Computed values

## wurtzite Al0.75Sc0.25N with Be on 6.25% of the cation sites and compensating vacancies on 2.08% of the N sites, stress-free, one quasi-random Al33Sc12Be3N47 cell
r2SCAN+rVV10 results
static permittivity perpendicular to c (at fixed strain): 9.55
static permittivity along c (at fixed strain): 11.77

## wurtzite GaN with 12.5% Zn and 12.5% Si on the cation sublattice, zero pressure, one Ga₃₆Zn₆Si₆N₄₈ SQS
LDA results
remark: not checked against measurements
static permittivity perpendicular to c (at fixed strain): 10.15
static permittivity along c (at fixed strain): 11.20